Simulation summary

When the (010) surface of Pb2CdS2Se [P1] (4.2 Å film) is calculated with HISS (remark: doubtful: it includes the strain energy of another functional's geometry), the E_surf is 0.19 J/m². We ran PET-OMat-S (machine-learned potential) on orthorhombic HgZn₂O₃(010) surface [Fdd2] (15.3 Å thick film) and found that its E_surf is 0.51 J/m². We ran r²SCAN on monoclinic Sc₂Zr₃C₄(110) surface [C2/m] (12.5 Å thick film) and found that its E_surf is 2.89 J/m². When tetragonal Mg₅Au₃(100) surface [I4/mcm] (10.6 Å thick film) is calculated with GGA-PBEsol, the E_surf is 1.18 J/m². When trigonal Sr₂Ag₂PBi(11-20) surface [P3m1] (6.9 Å thick film) is calculated with HISS (remark: doubtful: it includes the strain energy of another functional's geometry), the E_surf is 0.50 J/m². We ran r²SCAN on the (110) surface of HfZr2Ag [P4/mmm] (6.7 Å film) and found that its E_surf is 1.78 J/m². We ran r²SCAN on rhombohedral Ni₄Zn(10-11) surface [R-3m] (8.6 Å thick film) and found that its E_surf is 2.06 J/m². When tetragonal CoNi₂Zn(100) surface [I4/mmm] (5.3 Å thick film) is calculated with HSE (remark: doubtful: it includes the strain energy of another functional's geometry), the E_surf is 1.38 J/m².